Simulation summary

- monoclinic intermetallic Y<sub>2</sub>CuAl<sub>2</sub> [#12]: DFT-r2SCAN unscreened plasma energy of free electrons 2.75 eV, least unscreened plasma energy over polarisations 2.21 eV, lowest plasmon 13.29 eV, plasmonic quality −ε1/ε2 at 633 nm 0.35, sunlight absorbed by an opaque piece 43 %, daylight through a 10 nm film 37 %
- monoclinic intermetallic AgAuSn<sub>4</sub> [#10]: DFT-r2SCAN unscreened plasma energy of free electrons 7.17 eV, least unscreened plasma energy over polarisations 6.77 eV, lowest plasmon 12.74 eV, plasmonic quality −ε1/ε2 at 633 nm 1.6, sunlight absorbed by an opaque piece 20 %, daylight through a 10 nm film 25 %
- tetragonal intermetallic ScNi<sub>9</sub>Al<sub>2</sub> [#123]: DFT-r2SCAN unscreened plasma energy of free electrons 3.30 eV, least unscreened plasma energy over polarisations 2.81 eV, lowest plasmon 15.98 eV, plasmonic quality −ε1/ε2 at 633 nm 0.31, sunlight absorbed by an opaque piece 37 %, daylight through a 10 nm film 19 %
- monoclinic SrPt<sub>2</sub>GeSb [#11]: DFT-r2SCAN unscreened plasma energy of free electrons 4.61 eV, least unscreened plasma energy over polarisations 3.13 eV, lowest plasmon 13.28 eV, plasmonic quality −ε1/ε2 at 633 nm 0.54, sunlight absorbed by an opaque piece 40 %, daylight through a 10 nm film 39 %
- tetragonal magnesium iridium germanide MgIrGe [#129]: DFT-r2SCAN unscreened plasma energy of free electrons 4.47 eV, least unscreened plasma energy over polarisations 3.62 eV, lowest plasmon 1.07 eV, width of clear window above plasmon 0.00 eV, sunlight absorbed by an opaque piece 53 %, daylight through a 10 nm film 29 %
- tetragonal zirconium manganese germanide ZrMnGe [#129]: DFT-r2SCAN unscreened plasma energy of free electrons 3.59 eV, least unscreened plasma energy over polarisations 2.93 eV, lowest plasmon 17.20 eV, sunlight absorbed by an opaque piece 48 %, daylight through a 10 nm film 27 %, width of hyperbolic range 0.00 eV
- tetragonal copper nickel sulfide CuNiS<sub>2</sub> [#122]: DFT-r2SCAN unscreened plasma energy of free electrons 1.98 eV, least unscreened plasma energy over polarisations 1.67 eV, lowest plasmon 3.40 eV, width of clear window above plasmon 0.00 eV, plasmonic quality −ε1/ε2 at 633 nm 1.7, sunlight absorbed by an opaque piece 35 %
- hexagonal intermetallic CaPt<sub>2</sub>Cu<sub>3</sub> [#191]: DFT-r2SCAN unscreened plasma energy of free electrons 5.44 eV, least unscreened plasma energy over polarisations 5.05 eV, lowest plasmon 7.15 eV, plasmonic quality −ε1/ε2 at 633 nm 0.46, sunlight absorbed by an opaque piece 38 %, daylight through a 10 nm film 35 %